1. Zn16TeS15 (I-43m), (100) surface: DFT (r2SCAN) γ_surf 0.88 J m-2
2. ordered Cd₀.₂₅Zn₀.₇₅Se (P4̄3m), P substituting for Se: the study of a defect (r2SCAN, against HSE06's band edges, with one trapped carrier's self-interaction removed) defect formation energy E_f (EF at midgap, most favorable chemical potentials) 0.63 eV
3. Ga27As26S (F-43m): DFT (r2SCAN) total magnetic moment per atom 0.00 μ_B/atom
4. silver magnesium oxide (AgMg₂₆O₂₇) (I4/mmm): DFT (r2SCAN) (remark: the magnetic order is undecided) largest site-resolved magnetic moment 0.46 μB, saturation magnetization 0.02 T